DFT results

ZrTi6Ge4 (R-3m, #166) by WC → computed E_gap 0.00 eV